DFT results

Q: What does DFT (r2SCAN) give for ScFe2Ir5 (I4/mmm)?
A: The energy of formation is -0.40 eV/atom.

Task: estimate the DFT (r2SCAN) result for Hf6Be23 (Fm-3m) (remark: the magnetic order is undecided).
Answer: largest atomic moment 0.09 μB, magnetisation 0.05 T, size of the spin polarisation at Fermi level 37 % and lead of parallel spins over the best other order 3 meV per magnetic atom

Task: estimate the DFT (PBEsol) result for YPd2Be3 (P6/mmm).
Answer: volume 13.8 Å³/atom

Task: estimate the DFT (r2SCAN) result for TiO2 (titanium dioxide) (Cmmm) (remark: without LO-TO splitting).
Answer: top optical phonon 896 cm-1
In experiments on TiO2 (rutile, P42/mnm), the highest zone-centre phonon is 826 cm⁻¹ (single crystal, B2g mode).